Simulation summary

Formula & Case & Theory & Remark & Quadrupole coupling C_Q of ¹¹⁵In [MHz] & Field-gradient asymmetry η \\
\hline
a-In–Ga–Zn–O with cation ratio In:Ga:Zn = 2:3:1 & In atom (bonded to 6 O; 3.69 Å from the defect) at interstitial H (charge -1; as a hydroxyl; nearest metals Zn at 2.2 Å, In at 2.4 Å, In at 2.6 Å, In at 2.8 Å and Ga at 3.3 Å) & r²SCAN & such values missed their lab check, which had only other elements; a learned potential made the glass; metals trap two of the electrons, and in HSE06 such forms are almost never as stable as charge +1 & -188 & 0.61 \\